{"compound": "gas-phase reaction e + BF2Br → BFBr + F⁺ + 2e", "method": "ωB97M-V//ωB97X-D3(BJ)", "remark": "not checked against measurements", "Eth (thermochemical, 0 K) [eV]": 24.66}
{"compound": "L1₁-ordered CuPt", "method": "DFT-HSE06", "remark": "not checked against measurements", "spin-summed Fermi surface area [Å⁻²]": 36.3, "average Fermi velocity [×10⁵ m/s]": 10.8, "density of states at the Fermi level [states/(eV atom)]": 0.291}
{"compound": "amorphous InGaZnO4", "system": "O atom (bonded to 3 In at 2.07 to 2.18 Å), defect-free, quenched sample 2", "method": "LAK on r²SCAN geometries", "remark": "such values missed their lab check; a learned potential made the glass", "oxygen-17 quadrupolar coupling C_Q [MHz]": 5.69}
{"compound": "gas-phase reaction Te(OEt)2 + H2O → Te(OH)(OEt) + EtOH", "method": "transition-state theory on ωB97M-V//PBE0-D3(BJ)", "remark": "not checked against measurements; the barrier from the reactants' complex may be much higher", "base-10 logarithm of the per-molecule reaction rate in s⁻¹ at 200 °C and p(co-reactant) = 100 Pa": -4.1, "base-10 logarithm of the per-molecule reaction rate in s⁻¹ at 300 °C and p(co-reactant) = 100 Pa": -3.0, "base-10 logarithm of the per-molecule reaction rate in s⁻¹ at 400 °C and p(co-reactant) = 100 Pa": -2.2}
{"compound": "a-In–Ga–Zn–O with cation ratio In:Ga:Zn = 1:1:2", "system": "Zn atom (bonded to 4 O at 1.92 to 2.01 Å), quenched sample no. 5, free of defects", "method": "r²SCAN with semicore states", "remark": "such values missed their lab check; a learned potential made the glass", "⁶⁷Zn quadrupole coupling constant (C_Q) [MHz]": 21.7}
{"compound": "adatom-bearing Ru(0001)", "system": "reaction Ru(CO)2* → Ru(CO)2(g) at the added Ru atom (originally bonded to 3 Ru), surface area of 1.57 nm² per cell", "method": "RPBE//r²SCAN+rVV10", "remark": "not checked against measurements; a state may be metastable; its electronic state is in doubt", "desorption energy (E_des) of the etch product [eV]": 3.17}
{"compound": "aqueous reaction between the OH⁻ anion and Si(OH)F2-H that breaks the Si–H bond", "system": "3 additional explicit water molecules, 1 M etchant, associative mechanism", "method": "B3LYP-D4/C-PCM", "remark": "this method missed its lab check", "Gibbs free energy increase at 25 °C between the two points that define the ωB97M-V barrier [kJ/mol]": 81.9}
{"compound": "wz-GaN with a cation-site Dy concentration of 33.3%", "system": "fully relaxed, single Ga32Dy16N48 SQS", "method": "DFT-HSE06", "remark": "not checked against measurements", "lattice parameter a [Å]": 3.405, "c-axis lattice parameter [Å]": 5.329}
{"compound": "a-In–Ga–Zn–O with cation ratio In:Ga:Zn = 1:3:6", "system": "In atom (neighbours O at 2.06, 2.14, 2.16, 2.18 and 2.25 Å; nearest metal Zn at 3.04 Å; 5.19 Å from the defect) at an O vacancy holding one H (charge 0; as H on metal; the missing O was bonded to 1 Ga and 3 Zn; nearest metals Zn at 1.6 Å, Zn at 1.7 Å, Zn at 1.8 Å, Zn at 3.5 Å and Zn at 3.5 Å)", "method": "LAK on r²SCAN geometries", "remark": "a learned potential made the glass; this form is never the stable one in HSE06", "s-projected atomic spin population (PAW sphere) [electrons]": 0.001, "atomic p spin population (PAW sphere) [electrons]": 0.001, "atomic d spin population ρd within the PAW radius [electrons]": 0.001}
{"compound": "extra lithium atom in organosilicate glass (SiCOH) in which every Si bears one methyl group", "system": "q = +1, average of the lowest-energy sites of the cells", "method": "DFT-r2SCAN", "remark": "the glass is a bond-switching model", "net atomic charge of Li from Bader analysis [e]": 0.92, "total magnetisation [Bohr magnetons]": 0}
{"compound": "Si(100)-(2×1) with Br-saturated dimers (1 Br on each dimer Si)", "system": "one impact of a neutral 25 eV Ar atom, incident along the normal, aimed at a point 0.1 Å from the highest Si atom, on a line that passes 0.77 Å from Br 2.1 Å above the top and 0.10 Å from Si at the top, slab at 0 K, depths below the host's highest atom, negative above it", "method": "r²SCAN molecular dynamics", "remark": "one trajectory, not a mean", "projectile dNN (t = 1.2 fs) [Å]": 3.85, "projectile dNN (t = 7.1 fs) [Å]": 3.22, "projectile dNN (t = 13 fs) [Å]": 2.60, "projectile dNN (t = 19.2 fs) [Å]": 2.01, "projectile dNN (t = 26.9 fs) [Å]": 1.66, "projectile dNN (t = 28.7 fs) [Å]": 1.69}
{"compound": "the reaction Mo((CH3)3CN)2* + O* → Mo(CH3C(CH2)(CH3)N)((CH3)3CN)* + OH* on Mo(321)", "method": "optB88-vdW//rev-vdW-DF2", "remark": "the same calculation in rev-vdW-DF2 missed its lab check", "activation energy relative to the separately adsorbed reactants [eV]": 1.23}
{"compound": "isolated neutral Co–Kr diatomic system", "system": "lowest state identified, spin-unrestricted SCF", "method": "scalar-relativistic MP2", "remark": "less sure, as one determinant describes the pair poorly; unlike r2SCAN's", "N↑ − N↓ at 1.8 Å separation": 3}
{"compound": "gaseous PdBr⁺", "system": "triplet, cation of: palladium monobromide", "method": "ωB97X-D3(BJ)", "vibrational zero-point energy [eV]": 0.013, "harmonic frequency [cm^-1]": 211}
{"compound": "an adatom of O on free-standing monolayer WSi2N4", "method": "r²SCAN+rVV10 + SOC", "remark": "an unsure charge correction; such values missed their lab check", "(-1/-2) double acceptor level above the valence band [eV]": 1.44, "(-1/-2) double acceptor level below the conduction band [eV]": 0.79, "(-1/-2) charge transition level relative to the vacuum level [eV]": -3.78}
{"compound": "single SnSe sheet adopting the SnS crystal structure", "system": "at +2% biaxial strain, in a form with the cell's two metals shifted opposite ways, on the polar form's lattice", "method": "DFT-r2SCAN", "remark": "not checked against measurements", "total-energy difference E − E(polar) [meV per 4-atom cell]": 98.24}
{"compound": "niobium trialuminide", "space_group": "No. 139", "system": "fluorine trapped by the aluminum vacancy, lowest-energy Al site, F coordinated by 1 Al and 2 Nb, vacancy formation energy included, F referenced to F2 gas and Al to the pure element", "method": "r²SCAN+rVV10 on rescaled r²SCAN geometries", "remark": "not checked against measurements", "heat of solution without zero-point correction [eV]": 0.19, "energy of solution corrected for zero-point vibrations using r2SCAN frequencies [eV]": 0.21}
{"compound": "the gas-phase dissociative ionization e⁻ + AlCl2(NHtBu) → AlCl(NHtBu) + Cl⁺ + 2 e⁻", "method": "PBE0-D3(BJ)//ωB97X-D3(BJ)", "remark": "not checked against measurements", "Eth (thermochemical, 0 K) [eV]": 17.89}
{"compound": "gaseous Co(iPr-fmd)2", "system": "iPr-fmd: N,N'-diisopropylformamidinato", "method": "PBE0-D3(BJ)", "energy of the doublet relative to the quartet [kJ/mol]": 45.0}
{"compound": "reaction SiCH3* → CH3* + Si* on Co/Si-terminated CoSi(100) precovered with 7.7 O per nm²", "system": "in-plane cell area 1.17 nm²", "method": "optB88-vdW//rev-vdW-DF2", "remark": "not checked against measurements; the surface itself rearranges; the layer rearranges into a lower form than its reference; the layer has a lower arrangement that the search missed", "surface reaction energy ΔE, each adsorbate in its own cell [eV]": 0.28}
{"compound": "gaseous FeH(CO)3", "system": "name: tricarbonylhydridoiron", "method": "binary-encounter-Bethe (BEB) theory on Hartree-Fock orbitals with an ωB97M-V threshold", "remark": "not checked against measurements; Hartree-Fock's electronic state may differ from DFT's", "kiz (Maxwellian, Te = 2 eV) [m³/s]": 2.4e-16, "kiz (Maxwellian, Te = 3 eV) [m³/s]": 1.6e-15, "kiz (Maxwellian, Te = 5 eV) [m³/s]": 9.7e-15, "kiz (Maxwellian, Te = 10 eV) [m³/s]": 5.6e-14}
{"compound": "the reaction SiCl2CH3* → CH3* + SiCl2* on Si-terminated CoSi2(111)", "method": "RPBE//rev-vdW-DF2", "ETS − EIS, with the adsorbed reactant as initial state [eV]": 0.88}
{"compound": "the gas-phase reaction Hf(N(CH3)2)3Cp → Hf(CH3NCH2)(N(CH3)2)Cp + HN(CH3)2", "method": "ωB97M(2)//PBE0-D3(BJ)", "remark": "not checked against measurements", "ΔHr(T = 298 K) [kJ/mol]": 220.1}
{"compound": "ordinary Si–O bond in the vicinity of the interface of amorphous HfO2 on amorphous SiO2", "system": "1.3 Å into the amorphous SiO2 from interface 1, total charge 0, reaction: Si-O + H2O → Si-OH + H-O", "method": "DFT-r2SCAN", "remark": "one path at one site in one model; not checked against measurements", "formation energy of the initial state from the neutral site and gas-phase H2O [eV]": -0.34, "transition-state energy relative to the isolated neutral site and gas-phase H2O [eV]": 3.21, "final-state energy, EFS, with the bare neutral site and H2O in the gas phase as the energy zero [eV]": 2.23}